SrAgZn (space group P-62m, No. 189); GGA-PBEsol; formation energy: -0.2 eV atom⁻¹
Cd3Be2STe4 (space group Cm, No. 8), +1.5% shear strain between [010] and [100]; GGA-PBEsol (remark: doubtful); directionally averaged hole effective mass (harmonic mean): 0.271 m_0
Mg3WPd12 (space group P4/mmm, No. 123), at 12 GPa; r²SCAN; DOS near EF (about ±0.4 eV): 0.650 states/eV per atom
Fe2PtAu3Ir2 (space group Pmmm, No. 47), +0.8% biaxial strain in the (010) plane; MACE-MPA-0 (machine-learned potential); cell volume per atom: 15 A^3/atom
TiVCr (space group Imma, No. 74); GGA-PBEsol; calculated Eg: 0.0 eV
Hf2VAl (space group P4/mmm, No. 123), on the lattice of Hf2VIn; TASK; net magnetic moment μ: 0.5 μB/atom
anatase (titanium dioxide), +2.25% shear strain between [001] and [100]; mBEEF; directionally averaged hole effective mass (harmonic mean): 1.539 m_0; total energy per atom referenced to zero strain: 0.879 meV atom⁻¹; shearing stress: 1.026 GPa [measured: unstrained TiO2 (anatase, I41/amd): hole mass = 0.8 m_e (298 K)]
Al6NP4As (space group P3m1, No. 156); r²SCAN; calculated Eg: 0.7 eV